Calculated properties

monoclinic PdMnTe4 (C2/m, #12) (element: Te) was studied in r2SCAN+rVV10, where its main component Vzz of the tellurium EFG tensor equals 20.06 10²¹ V/m² and its EFG asymmetry parameter η at Te equals 0.14.